DFT results

Compound & Space group & Theory & Remark & Result \\
\hline
monoclinic SnO & P2$_{1}$/c & HSE06 hybrid DFT & - & magnetic moment per atom 0.00 μB per atom \\
hexagonal SrPdP & P$\bar{6}$m2 & DFT (PBEsol) & - & formation energy per atom -1.03 eV per atom \\
YBi2O4Cl & P4/mmm & r2SCAN meta-GGA & - & shear elastic modulus 40.8 GPa; modulus of elasticity 104 GPa \\
rhombohedral YPaC$_{2}$ & R$\bar{3}$m & r2SCAN meta-GGA & - & theoretical band-gap energy 0.00 eV \\
orthorhombic NaAuTe & Cmcm & r2SCAN meta-GGA & - & ion-clamped dielectric constant 6.70 \\
monoclinic Ra$_{2}$P$_{2}$Se$_{6}$ & P2$_{1}$/c & r2SCAN+rVV10 & - & pressure coefficient of the mean refractive index 58.74 10⁻³ per GPa; max. stress optical coefficient (SOC) 37.81 per TPa; maximum M$_{2}$ (longitudinal acoustic mode) 159.9 10⁻¹⁵ s³/kg; highest value of the Brillouin figure n⁷p²/(ρv) 1772.9 10⁻⁹ m² s/kg \\
AlVO4 & I-4 & at 0 K, r2SCAN & - & maximum clamped Pockels coefficient r^S 2.76 pm/V; constant-strain EO figure of merit n³r in the most favorable direction 10.8 pm/V; maximum ratio of clamped n³r to the dielectric constant in the field direction 2.41 pm/V \\
Mo5Ni3P4 & Pm & r2SCAN meta-GGA & the magnetic order is undecided & magnetic moment per atom 0.00 μB per atom \\